{"formula": "AsSeCl", "sg": "P3m1, no. 156", "xc": "r2SCAN+rVV10", "theoretical Eg (direct) [eV]": 1.36}
{"formula": "FrFe(SO4)2", "sg": "P-3, no. 147", "xc": "HSE06", "theoretical Eg (direct) [eV]": 3.71, "theoretical band gap including spin-orbit coupling [eV]": 3.68}
{"formula": "Ba2Cu2TeSeF2", "sg": "P4mm, no. 99", "xc": "HSE06", "theoretical Eg (direct) [eV]": 2.23, "theoretical band gap including spin-orbit coupling [eV]": 2.06, "theoretical SOC-corrected minimum direct gap [eV]": 2.06}
{"formula": "thallium strontium iron bromide (Tl2SrFeBr6)", "sg": "P-1, no. 2", "xc": "HSE06", "theoretical Eg (direct) [eV]": 3.78, "theoretical band gap including spin-orbit coupling [eV]": 3.69}
{"formula": "Cr3SeBr7", "sg": "P3m1, no. 156", "xc": "HSE06", "theoretical Eg (direct) [eV]": 2.64}
{"formula": "leiteite (zinc metaarsenite)", "xc": "HSE06", "theoretical Eg (direct) [eV]": 5.00, "theoretical band gap including spin-orbit coupling [eV]": 4.83}
{"formula": "gadolinium uranium sulfide (Gd2US5)", "sg": "Pnma, no. 62", "xc": "HSE06", "theoretical Eg (direct) [eV]": 1.61}
{"formula": "rubidium beryllium manganese sulfide (Rb2BeMnS4)", "sg": "Fddd, no. 70", "xc": "r2SCAN+rVV10", "theoretical Eg (direct) [eV]": 0.72}
{"formula": "Cs2N2S", "sg": "C2/c, no. 15", "xc": "HSE06", "theoretical Eg (direct) [eV]": 2.29, "theoretical band gap including spin-orbit coupling [eV]": 2.11}
{"formula": "Sr8As5Br", "sg": "I-4, no. 82", "xc": "HSE06", "theoretical Eg (direct) [eV]": 1.88, "theoretical band gap including spin-orbit coupling [eV]": 1.80}
{"formula": "Sr2YSbO6", "sg": "P21/c, no. 14", "xc": "GW (G₀W₀@r2SCAN)", "theoretical Eg (direct) [eV]": 6.55, "QP renormalization factor Z_VBM": 0.78, "renormalisation factor Z at the conduction-band minimum": 0.84, "theoretical band gap including spin-orbit coupling [eV]": 6.50, "theoretical SOC-corrected minimum direct gap [eV]": 6.56}
{"formula": "magnesium zinc bromide (MgZn2Br6)", "sg": "C2/c, no. 15", "xc": "HSE06", "theoretical Eg (direct) [eV]": 4.28, "theoretical band gap including spin-orbit coupling [eV]": 4.15, "theoretical SOC-corrected minimum direct gap [eV]": 4.15}
{"formula": "PaCl4", "sg": "I41/a", "xc": "HSE06", "theoretical Eg (direct) [eV]": 2.87}
{"formula": "Li4MnSbO6", "sg": "C2, no. 5", "xc": "HSE06", "theoretical Eg (direct) [eV]": 2.90, "theoretical band gap including spin-orbit coupling [eV]": 2.82}
{"formula": "langbeinite-type Tl2Mg2Mo3O12", "xc": "r2SCAN", "theoretical Eg (direct) [eV]": 4.32, "theoretical band gap including spin-orbit coupling [eV]": 4.05}
{"formula": "PdGeS3", "sg": "Cmc21", "xc": "HSE06", "theoretical Eg (direct) [eV]": 2.15, "theoretical band gap including spin-orbit coupling [eV]": 1.66}